Simulation summary

With LAK, we obtain for rhombohedral Rb4Au7Sn2 (space group #166) (DFT-r2SCAN optimised crystal structure) a mean Fermi velocity vF of 5.37 ×10⁵ m/s.

With hybrid DFT (HSE06), we obtain for hexagonal ZrPtGa (space group #189) (DFT-r2SCAN optimised crystal structure) a mean Fermi velocity vF of 6.92 ×10⁵ m/s.

With r2SCAN+SOC, we obtain for hexagonal Nb5N6 (space group #193) (DFT-r2SCAN optimised crystal structure) a mean Fermi velocity vF of 2.88 ×10⁵ m/s.

With DFT (r2SCAN), we obtain for YTe3 (space group Cmcm) (r2SCAN structure, axes a < c < b) (remark: without dispersion, so weakly bound layers or chains may lie too far apart) a mean Fermi velocity vF of 15.3 ×10⁵ m/s.

With LAK, we obtain for cubic HfRh (space group #221) (DFT-r2SCAN optimised crystal structure) (remark: the lattice has imaginary phonons at 295 K in one or more functionals) a mean Fermi velocity vF of 6.40 ×10⁵ m/s.

Calculations on LuNiAl4 (space group Cmcm) (r2SCAN structure, axes a < c < b) with DFT (r2SCAN) yield a mean Fermi velocity vF of 6.76 ×10⁵ m/s.

With DFT (PBEsol), we obtain for LuPtGa (space group Pnma) (r2SCAN structure, axes b < a < c) a mean Fermi velocity vF of 5.73 ×10⁵ m/s.

Calculations on B2 LuMg (space group #221) (DFT-r2SCAN optimised crystal structure) with DFT (PBEsol) yield a mean Fermi velocity vF of 4.63 ×10⁵ m/s.

Calculations on tetragonal SrPdGe3 (space group #107) (DFT-r2SCAN optimised crystal structure) with LAK yield a mean Fermi velocity vF of 8.86 ×10⁵ m/s.

With r2SCAN+SOC, we obtain for rhombohedral ZrTi2Ni9 (space group #166) (DFT-r2SCAN optimised crystal structure) a mean Fermi velocity vF of 3.76 ×10⁵ m/s.

Calculations on hexagonal CaZnPb (space group #194) (DFT-r2SCAN optimised crystal structure) with hybrid DFT (HSE06) yield a mean Fermi velocity vF of 6.80 ×10⁵ m/s.

Calculations on rhombohedral SrNi12B6 (space group #166) (DFT-r2SCAN optimised crystal structure) with hybrid DFT (HSE06) yield a mean Fermi velocity vF of 3.94 ×10⁵ m/s.

Calculations on LuPdSn (space group P-62m) (r2SCAN structure) with DFT (r2SCAN) yield a mean Fermi velocity vF of 5.61 ×10⁵ m/s.

Calculations on orthorhombic Ba7Al4Ge9 (space group #42) (relaxed using the r2SCAN functional, c the shortest axis and b the longest) with DFT (r2SCAN) yield a mean Fermi velocity vF of 3.09 ×10⁵ m/s.

With DFT (PBEsol), we obtain for Mg3Hg (space group R32) (r2SCAN structure) a mean Fermi velocity vF of 7.27 ×10⁵ m/s.

Calculations on cubic AuBe (space group #198) (DFT-r2SCAN optimised crystal structure) with DFT (PBEsol) yield a mean Fermi velocity vF of 7.26 ×10⁵ m/s.